Within PBEsol on HSE06 geometries, the complex formed by substitutional manganese on the gallium site and a native nitrogen interstitial in GaN (charge -1, spin 2, about Cs symmetry, nucleus: Ga with 4 N at 1.89 to 1.96 Å, 3.21 Å from the atom with the most spin, mean of 2 alike) (remark: the isotropic part lacks core polarization) is found to have an A_iso(⁶⁹Ga) of 11.1 MHz and an axial hyperfine coupling constant b of ⁶⁹Ga (with A∥ = a + 2b) of 0.51 MHz.